DFT results

According to hybrid DFT (HSE06), the (Bi_{Ge} + S_{Ge}) complex in germanium-I (at the measured lattice, charge 0, spin 1/2, about Cs symmetry, nucleus: Ge with 4 Ge at 2.45 Å, 6.22 Å from the atom with the most spin) (remark: this charge is never the stable one; sensitive to the k-mesh; the isotropic part lacks core polarization) has an isotropic ⁷³Ge hyperfine coupling a of -8.49 MHz and an axial ⁷³Ge hyperfine coupling b (A∥ = a + 2b) of -0.32 MHz.